compound, space group, case, theory, remark, result
NF3 adsorption on fluorinated rutile-phase TiO2(110) (5.2 F_t and 5.2 F_br per nm²), -, "not dissociated, surface concentration 0.87E14 cm-2", HSE06-D3//r2SCAN+rVV10, "not checked against measurements; depends on the slab's thickness; the surface is metastable, as it has a lower form", adsorption energy (negative if bound) -0.14 eV
InP, F-43m, "Ti on In's site at the intrinsic stacking fault on (111), charge +1, relative to its site in the bulk on the polar fault's lower-energy side", PBEsol on rescaled r2SCAN geometries (VASP), not checked against measurements; uncertain by about 0.005 eV from the potential step across the fault, "site energy (0.4 Å from the fault's middle towards the cation face, in hexagonal stacking) -0.036 eV; site energy (3.0 Å from the fault's middle towards the anion face, in hexagonal stacking) -0.020 eV"
AlMe3 adsorbed on the bare nickel (111) surface, -, "not dissociated, surface concentration 1.20E14 cm-2", r2SCAN+rVV10, "at best metastable, as a reacted form is lower in r2SCAN+rVV10", deformation energy of the surface 0.26 eV; deformation energy of the adsorbate 2.36 eV; interaction energy of the deformed adsorbate and surface -4.31 eV; nonlocal dispersion term of the adsorption energy -0.55 eV
scandium solute at the Σ11[1-10](113) symmetrical tilt grain boundary in face-centered cubic iridium, -, 1 solute atom per 0.86 nm², PBEsol, only its sign in r2SCAN was checked against measurements, Rice-Wang change in the work of separation per solute atom (negative if embrittling) (solute left where the cleavage finds it) -0.69 eV
amorphous InGaZnO4, -, "Ga atom (bonded to 4 O; 3.05 Å from the defect) at an O vacancy holding one H (charge -1; as H on metal; the missing O was bonded to 3 In and 1 Ga; nearest metals Ga at 2.0 Å, Ga at 2.2 Å, In at 2.3 Å, In at 2.3 Å and In at 2.9 Å)", HSE06 on r2SCAN geometries, "such values missed their lab check; a learned potential made the glass; metals trap two of the electrons, and in HSE06 such forms are almost never as stable as charge +1; includes a lasting rearrangement of the glass; the sign means little, as η is near 1", quadrupole coupling C_Q of ⁷¹Ga -12.1 MHz
"HF_ads → F_ads + H_ads on NiSi2(111), Si-terminated", -, -, harmonic transition-state theory on r2SCAN+rVV10//rev-vdW-DF2, the same calculation in rev-vdW-DF2 missed its lab check on barriers, "log10 of the forward rate constant in s⁻¹ (200 °C) 8.0; log10 of the forward rate constant in s⁻¹ (300 °C) 8.6; log10 of the forward rate constant in s⁻¹ (400 °C) 9.0; log10 of the backward rate constant in s⁻¹ (300 °C, per site at unit coverages) -6.6; log10 of the reaction probability per collision from the gas (300 °C) -3.5"
layered perovskite Sr4Ti3O10 (Ruddlesden-Popper) with 2 La in place of Sr and 2 Al in place of Ti for every 2 formula units, -, "lowest arrangement found, stress-free, space group P1, the ideal Ruddlesden-Popper cell's axes a ≤ b", LDA, the same calculation in PBEsol on the r2SCAN+rVV10 structure missed its lab check; its symmetry isn't settled, optical permittivity along a 5.20; optical permittivity along b 5.20; optical permittivity along c 5.00
"Si3N4 (amorphous, 4.3 NH2 + 4.3 NH per nm²)", -, "N atom (bonded to 2 C and Sn, and to Si of the surface) of intact adsorbed Sn(NMe2)4, surface concentration Γ = 0.86 nm⁻²", PBEsol ΔSCF on r2SCAN+rVV10 geometries, "not checked against measurements; one small patch, and a learned potential made the glass; the surface is metastable, as it has a lower form; partly dissociated, with a bond stretched by over 18%; a bond of the surface opens", core-level N 1s binding-energy shift (relative to N bonded to 2 C and Sn in gaseous Sn(NMe2)4) 0.12 eV
La-doped wurtzite Al0.67Sc0.33N with La on 8.33% of cation sites, -, "stress-free, single Al28Sc16La4N48 special quasirandom structure, collective polarization reversal through the hexagonal-BN-like intermediate", HSE06 on r2SCAN+rVV10 geometries, -, calculated band gap (at the transition state) 2.31 eV
product complex of the vapor-phase ligand redistribution GeCl4 + AlI3 → GeCl3I + AlClI2, -, 2S+1 = 1, ωB97M-V//ωB97X-D3(BJ), not checked against measurements, enthalpy at 298 K relative to the separated reactants -52.7 kJ/mol
missing O atom near the interface of amorphous SiO2 with amorphous InGaZnO4, -, 0.8 Å into the a-InGaZnO4 from interface 1, r2SCAN, one site in one model; one charge is only metastable; the glass itself may hold the carrier; the same calculation in HSE06 missed its lab check, transition level above valence band of amorphous InGaZnO4 (+1/0) 1.76 eV
monoclinic HfO2, P21/c, "N on O's site next to interstitial H, on the O site with 4 Hf neighbours at a mean 2.20 Å, net spin 1 μB at charge -1 and 0 μB at charge -2, in a metastable form at charge -1", HISS, one charge is never the lowest (negative U); the pair isn't bound at some charges; one vibration describes it poorly; the host also self-traps holes; such values missed their lab check, emission width at 0 K (hole capture at charge -2) 0.59 eV
reaction chd* → cyclo[CH2CHCHCHCHCH]* + H* on Ru(0001) precovered with 9.8 O per nm², -, "1.02 nm² cell, chd: 1,3-cyclohexadiene", RPBE//rev-vdW-DF2, "not checked against measurements; the layer rearranges into a higher form than its reference, and a lower one may exist; an adsorbed state may be short-lived", reaction energy (each species adsorbed separately) 0.01 eV
non-crystalline SiOCN with 11 atom % H (represented by Si40O40N18C10H14), -, "reaction Si-N + H2O → Si-OH + H-N of one molecule with one Si-N bond, minimum over the sampled bonds of this type", rev-vdW-DF2 on r2SCAN+rVV10 geometries, the same calculation in r2SCAN+rVV10 missed its lab check on reaction energies; the glass is a bond-switching model, "reaction energy (from the free gas and the empty glass, negative if favourable) -1.33 eV"
amorphous In-Ga-Zn oxide (In:Ga:Zn = 3:1:2), -, "O atom (bonded to 1 In, 1 Ga and 1 Zn at 1.83 to 2.08 Å), defect-free, quenched sample 7", r2SCAN, such values missed their lab check; a learned potential made the glass, quadrupole coupling C_Q of ¹⁷O 5.05 MHz; field-gradient asymmetry η 0.09
uncharged aqueous species [Ta(HCO3)(OH)4(H2O)], -, "distorted octahedral, singlet, ligand bound by 1 O, protonated at O; ligand, in any protonation state: carbonate", ωB97M-V/SMD//B3LYP-D4 with no outer waters, -, intrinsic atomic orbital charge on Ta 2.01 e; intrinsic atomic orbital charge on the carbonate ligand -0.7 e; mean intrinsic atomic orbital charge per hydroxide ligand -0.37 e; intrinsic atomic orbital charge on the water ligand 0.19 e; intrinsic atomic orbital charge on the most positive H 0.443 e